Computed values

In2Mg3BiPbTlO12 (R3, #146), carriers: electrons; HSE06; me* (HSE06, lightest direction) 0.29 m_0; me* (HSE06, heaviest direction) 0.30 m_0; assured conduction-band density of states effective mass at the HSE06 level 0.28 m_0; HSE06 Fermi surface complexity factor for electrons 1; assured Fermi surface complexity factor for electrons from HSE06 1; minimum vertical separation between the two lowest conduction bands near the CBM (HSE06) 1.87 eV